Calculated properties

- Mg3Ni electrode on amorphous SiO2: r²SCAN (remark: a learned potential made the glass) effective metal work function 3.465 eV, separated-electrode WF 3.358 eV
- monolayer ZrS2 on Nb(100): r2SCAN+rVV10 with HSE06 band edges (remark: the sheet didn't stay whole; this method failed a lab check: a barrier's change between two contacts, against spectra) n-type Schottky barrier height 0.617 eV, p-type Schottky barrier height 1.369 eV